First-principles data

DFT-r2SCAN gives Ca2Ni4Ga3Si in P-4m2, no. 115 an average Bader volume per Ca atom of 13.0 Å³, an average Bader volume per Ni atom of 16.5 Å³, an average Bader volume per Ga atom of 17.0 Å³ and an average Bader volume per Si atom of 17.2 Å³. DFT-r2SCAN gives Ca(OH)2 in C2/c, no. 15 an average Bader volume per Ca atom of 11.8 Å³, an average Bader volume per O atom of 15.9 Å³ and an average Bader volume per H atom of 2.4 Å³. DFT-r2SCAN predicts that Ca2Au in C2/m, no. 12 has an average Bader volume per Ca atom of 22.1 Å³ and an average Bader volume per Au atom of 48.5 Å³. DFT-r2SCAN predicts that BaCaMgZn in F-43m, no. 216 has an average Bader volume per Ba atom of 32.0 Å³, an average Bader volume per Ca atom of 19.0 Å³, an average Bader volume per Mg atom of 38.8 Å³ and an average Bader volume per Zn atom of 40.9 Å³. DFT-r2SCAN gives BaCaRh2N2 in P-4m2, no. 115 an average Bader volume per Ba atom of 24.8 Å³, an average Bader volume per Ca atom of 12.4 Å³, an average Bader volume per Rh atom of 23.6 Å³ and an average Bader volume per N atom of 12.8 Å³. DFT-r2SCAN predicts that TaWIr2 in P4/mmm, no. 123 has an average Bader volume per Ta atom of 12.0 Å³, an average Bader volume per W atom of 14.0 Å³ and an average Bader volume per Ir atom of 17.7 Å³. DFT-r2SCAN gives YZr4O9 in P1, no. 1 an average Bader volume per Y atom of 12.2 Å³, an average Bader volume per Zr atom of 10.7 Å³ and an average Bader volume per O atom of 13.0 Å³. r²SCAN+rVV10 gives GdRhI in P-3m1, no. 164 an average Bader volume per Gd atom of 18.1 Å³, an average Bader volume per Rh atom of 22.4 Å³ and an average Bader volume per I atom of 46.9 Å³. r²SCAN+U gives MnZrF6 in R-3, no. 148 an average Bader volume per Mn atom of 10.0 Å³, an average Bader volume per Zr atom of 9.9 Å³ and an average Bader volume per F atom of 16.9 Å³. DFT-r2SCAN gives Cu3Ag in Cmcm an average Bader volume per Cu atom of 12.0 Å³ and an average Bader volume per Ag atom of 15.7 Å³. DFT-r2SCAN predicts that CuZrSnS4 in Imma, no. 74 has an average Bader volume per Cu atom of 14.8 Å³, an average Bader volume per Zr atom of 12.7 Å³, an average Bader volume per Sn atom of 16.7 Å³ and an average Bader volume per S atom of 25.9 Å³. DFT-r2SCAN gives La2NiIr3Sn4 in P-4m2, no. 115 an average Bader volume per La atom of 22.3 Å³, an average Bader volume per Ni atom of 16.5 Å³, an average Bader volume per Ir atom of 25.9 Å³ and an average Bader volume per Sn atom of 19.8 Å³. DFT-r2SCAN gives SnP7 in P21/c, no. 14 an average Bader volume per Sn atom of 28.8 Å³ and an average Bader volume per P atom of 21.2 Å³. DFT-r2SCAN predicts that AlTc3O12 in R3c has an average Bader volume per Al atom of 3.2 Å³, an average Bader volume per Tc atom of 11.2 Å³ and an average Bader volume per O atom of 17.4 Å³. DFT-r2SCAN predicts that Zr3Ir2Pd in Cmmm, no. 65 has an average Bader volume per Zr atom of 13.2 Å³, an average Bader volume per Ir atom of 23.8 Å³ and an average Bader volume per Pd atom of 20.9 Å³. r²SCAN+rVV10 gives Rb2TlVSe4 in I-42m, no. 121 an average Bader volume per Rb atom of 27.7 Å³, an average Bader volume per Tl atom of 32.2 Å³, an average Bader volume per V atom of 11.0 Å³ and an average Bader volume per Se atom of 38.6 Å³.